| formula | symmetry | case | method | remark | energy of substitution [eV] |
|---|---|---|---|---|---|
| B2 ZrRu | - | substitutional W on the Zr site, sublattice concentration 1/16 | MACE-MPA-0 (machine-learned potential) | - | 2.2 |
| diamond (carbon) | - | substitutional Al impurity, sublattice concentration 1/54 | SCAN | doubtful: it includes the strain energy of another functional's geometry | 7.8 |
| Sc5GaN6 | P-3m1, #164 | substitutional Hf on the Sc site (site 3 of 3), sublattice concentration 1/20 | DFT-r2SCAN | doubtful | -0.3 |
| Re2Al | I4/mmm | Ti substituting for Re, 1 in 18 | DFT-PBEsol | - | -0.1 |
| Ge3N4 (germanium nitride) | I-43d, #220 | substitutional Al on the Ge site, sublattice concentration 1/12 | DFT (LDA) | doubtful: it includes the strain energy of another functional's geometry | -1.3 |
| In3P2Sb | P3m1 | Te substituting for Sb, 1 in 4 | PET-OMat-S (machine-learned potential) | - | -0.5 |
| B2 SrCd | - | substitutional K on the Sr site, sublattice concentration 1/16 | DFT-PBEsol | - | 1.0 |
| Te5Se | C2, #5 | substitutional Bi on the Se site, sublattice concentration 1/6 | rev-vdW-DF2 | doubtful: it includes the strain energy of another functional's geometry | -0.2 |
| Ga3NPAs | P3m1, #156 | substitutional S on the P site, sublattice concentration 1/4 | PET-MAD-S 1.6 (machine-learned potential) | - | -0.4 |
| SnSi3 | R3m | B substituting for Si (next to 3 Si and 1 Sn), 1 in 21 | rev-vdW-DF2 | doubtful: it includes the strain energy of another functional's geometry | 0.9 |
| Ge7Si5 | P3m1 | Bi substituting for Si (site 4 of 5), 1 in 15 | PET-OMat-S (machine-learned potential) | - | 1.2 |
| inverse spinel Cd2SnO4 | Imma | P substituting for O (next to 3 Cd and 1 Sn), 1 in 16 | SevenNet-0 (machine-learned potential) | - | 4.1 |
| IrCuAl4 | I422 | Cd substituting for Al, 1 in 16 | DFT-r2SCAN | - | 1.0 |
| cubic boron antimonide | - | substitutional Si on the B site, sublattice concentration 1/16 | SevenNet-l3i5 (machine-learned potential) | - | 0.3 |
| Ba2HfZrO6 | P4/mmm, #123 | substitutional P on the O site (next to 2 Zr), sublattice concentration 1/18 | DFT-r2SCAN | doubtful: it includes the strain energy of another functional's geometry | 8.0 |
| ordered InSb0.5As0.5 | P-4m2, #115 | substitutional Mg on the In site, sublattice concentration 1/16 | DFT-PBEsol | - | -0.1 |
| CrNiSe2 | P-3m1, #164 | substitutional S on the Se site, sublattice concentration 1/18 | DFT-PBEsol | - | -0.5 |
| Cd2GeSiO6 | R3, #146 | substitutional Bi on the Si site, sublattice concentration 1/4 | DFT (LDA) | doubtful: it includes the strain energy of another functional's geometry | 6.5 |
| WTiS2Te2 | P-6m2, #187 | substitutional As on the Te site, sublattice concentration 1/8 | PBE+D3(BJ) | - | 0.2 |
| ordered In1.5Al0.5O3 | R3, #146 | substitutional Hg on the In site (site 3 of 3), sublattice concentration 1/12 | DFT-PBE | - | 4.6 |
| Lu2IrAgBi2 | R3m, #160 | substitutional Ru on the Ir site, sublattice concentration 1/4 | DFT-PBEsol | doubtful: it includes the strain energy of another functional's geometry | 0.8 |
| Mg4SnSi3N8 | C2, #5 | substitutional Ga on the Si site (site 2 of 2), sublattice concentration 1/6 | PBEsol+D3(BJ) | doubtful: it includes the strain energy of another functional's geometry | 3.9 |
| ordered AlP0.5As0.5 | R3m, #160 | substitutional Ge on the As site, sublattice concentration 1/7 | PBE+D3 | doubtful: it includes the strain energy of another functional's geometry | 2.0 |
| NaNbO3 | R3c | Li substituting for Na, 1 in 8 | DFT-PBE | doubtful: it includes the strain energy of another functional's geometry | -0.1 |
| ordered Si1.5Ge0.5C | Pm, #6 | substitutional Sn on the Ge site (site 1 of 2), sublattice concentration 1/4 | DFT-PBE | doubtful | 1.5 |
| Ta2NbC3 | I4/mmm | P substituting for C (next to 4 Nb and 2 Ta), 1 in 15 | DFT (LDA) | doubtful: it includes the strain energy of another functional's geometry | 1.7 |
| Ta2TiC3 | P-3m1, #164 | substitutional N on the C site (next to 3 Ta and 3 Ti), sublattice concentration 1/12 | MACE-MPA-0 (machine-learned potential) | - | -1.2 |
| Si3C | R-3m, #166 | substitutional S on the C site, sublattice concentration 1/8 | AM05 | doubtful: it includes the strain energy of another functional's geometry | -0.6 |
| CoNiSi4 | R-3m, #166 | substitutional Pt on the Co site, sublattice concentration 1/4 | DFT-PBE | - | 0.5 |
| NbWSe4 | P-6m2, #187 | substitutional Cl on the Se site (next to 3 Nb), sublattice concentration 1/16 | rVV10 | - | -1.3 |
| TiMoAl4 | Amm2, #38 | substitutional Zn on the Al site (site 3 of 4), sublattice concentration 1/24 | DFT-PBEsol | - | 0.2 |
| InGaSSe | P3m1, #156 | substitutional As on the S site (next to 3 In), sublattice concentration 1/8 | revPBE+D3(BJ) | doubtful: it includes the strain energy of another functional's geometry | 2.2 |